normally bonded Si-Si pair near the interface between SiO2 and the (001) face of Si0.75Ge0.25 constrained to the Si in-plane lattice parameter, 1.5 Å into the Si0.75Ge0.25 from interface 1, total charge 0, reaction: Si-Si + HF → Si-F + H-Si by HSE06 (remark: one path at one site in one model; more than one step, with one saddle converged; not checked against measurements) → E_a (forward) 0.19 eV, reverse activation energy 1.83 eV
Al2O3/GaN(0001) stack, Ga atom (bonded to 3 N at 1.91 to 1.93 Å and 1 O at 1.99 Å; 3.9 Å from the defect's centre; 0.9 Å into the GaN from the interface at the Ga face (0001) of GaN) at an O vacancy with added H (charge +3; 2.7 Å into the amorphous Al2O3 from the interface at the Ga face (0001) of GaN) in a stack by HSE06 ΔSCF (remark: atoms' shifts narrowly missed their lab check; one small model of the interface; the glass has partly ordered; includes a wider rearrangement of the stack; atoms move off their sites; the passivant doesn't stay bonded at the defect) → Ga 2p binding energy shift with respect to the same atom without the defect 1.21 eV
V_Ga near the Si3N4/Al0.25Ga0.75N interface on the polar faces of Al0.25Ga0.75N, 3.9 Å into the Al0.25Ga0.75N from interface 2, the N face, (000-1), of Al0.25Ga0.75N against Si3N4, at a site bonded to 4 N, Fermi level at the VBM of Al0.25Ga0.75N, against α-Ga by HISS (remark: one site in one model; a hybrid's energy for a metal is a doubtful reference; not checked against measurements) → E_f (q = +1) 6.10 eV, E_f (q = 0) 7.63 eV
GeH(GeH3)2-GeH3 + F⁻ + NH4⁺ in water, Ge-Ge bond cleavage (cluster model of germanium), 1 M pre-complexed etchant, +3 explicit H2O, direct reaction, no adduct formed by r2SCAN-D4/SMD//B3LYP-D4 (remark: this method missed its lab check; no saddle was found, so a constrained structure stands in for it; in ωB97M-V/SMD it lies below a neighboring minimum, so is no barrier from that side) → free energy of TS1 (forming Ge-F, breaking Ge-Ge) relative to isolated reactants at 25 °C 149.0 kJ/mol
Co_i in amorphous Al3O3N, charge state +3, E_F at midgap, averaged over the lowest-energy site of each cell by HSE06 on r2SCAN geometries (remark: not checked against measurements; a learned potential made the glass) → formation energy with μ_Co set to the energy of an isolated Co atom -0.62 eV
AlN(0001) with a 3:4 ratio of adsorbed F to top-layer Al, surface Al atom (bonded to 3 N, and to C of the adsorbate; 1.8 Å below the adsorbate-free surface's top heavy atom) beside reacted ZnEt2 (split into C2H5Zn (on F) and C2H5 (on Al)), adsorption density 1.00 nm⁻² by HSE06 ΔSCF on r2SCAN+rVV10 geometries (remark: its lab check passed, but had no case like this; the slab has an unscreened polarization field; the slab's own field lowers the top's lines by roughly 0.55 eV against the substrate's; other products may be lower) → Al 2p3/2 CLS relative to the substrate component 0.50 eV
Ge dangling bond (backed by two Ge and one Si) with added SH near the interface of SiO2 on relaxed Si0.25Ge0.75(001), in the Si0.25Ge0.75, 0.5 Å away from interface 2 by HISS (remark: one site in one model; the site was built around H, so may be tight; a lower structure may be missing; the passivant also bonds to other atoms; its rebonding leaves an atom further out short of a bond; its depth differs with its charge; not checked against measurements) → E_B vs. free SH radical, positive if bound, constant charge +1 1.86 eV
sapphire (aluminum(III) oxide), diffusion of interstitial C, path: the lowest for long-range travel, charge +4 by HSE06 (remark: depends on the cell's size; a rival form or path lies close; not checked against measurements) → lowest principal value of the elastic dipole difference, saddle point minus orientation-averaged ground state (positive = expansive) -7.8 eV, ΔP_2 (ΔP_1 ≤ ΔP_2 ≤ ΔP_3), principal values of the saddle-point elastic dipole minus the orientation-averaged ground-state dipole, positive = expansive 6.0 eV, largest principal value of the saddle-point elastic dipole tensor relative to the orientationally averaged ground-state dipole tensor (positive for lattice expansion) 22.6 eV
clean (110)-oriented GaAs surface, Al atom (bonded to O and 2 C, and to As of the surface) of intact adsorbed AlMe2(OiPr), adsorption density 0.74 nm⁻² by PBEsol ΔSCF on r2SCAN+rVV10 geometries (remark: not checked against measurements) → Al 2p3/2 core-level shift relative to Al bonded to O and 2 C in gas-phase AlMe2(OiPr) -1.42 eV
MgZnO2 (Pmc21) with Sn on 6.25% of the Zn sites (1.3×10²¹ cm⁻³), ordered alloy, periodic array of neutral dopants, at the undoped r2SCAN lattice, no spin-orbit coupling by LAK on r2SCAN geometries (remark: not checked against measurements) → theoretical mean energy of the in-gap impurity band above the valence band maximum 1.71 eV, theoretical lower edge of the impurity band (IB) in the bandgap relative to E_V 1.50 eV, theoretical in-gap impurity band top (VBM = 0) 1.77 eV, occupancy of the in-gap impurity band 100 %, Sn character of the in-gap impurity band 28 %, contribution of the atoms neighboring Sn to the in-gap impurity band 51 %
α-cristobalite SiO2(101) at 4.9 NH2/nm², etch step (*O)3Si(NH2) + HF(g) + H2O(g) → (*O)3SiF + H2O(g) + NH3(g) (HF replacing NH2, with H2O as the proton's relay), 1.63 nm² supercell by r2SCAN+rVV10 (remark: the surface is metastable, as it has a lower form) → zero-point vibrational energy (ZPVE) correction to the barrier height from the adsorbed state 0.01 eV, zero-point energy correction to the TS energy with respect to the isolated reactants 0.21 eV, ZPVE correction to ΔE_coads of the two molecules in the pre-reaction state 0.20 eV, ZPVE term in ΔE_r (sep. reactants → sep. products) 0.04 eV
an adlayer of atomic B on Rh(100), 1.16 nm² cell by RPBE//rev-vdW-DF2 (remark: the surface itself rearranges; may be far too high, as forms that rebuild the surface were set aside) → average formation energy per adsorbate with respect to BH3 and H2 gases, 23.2 adsorbates/nm² -1.28 eV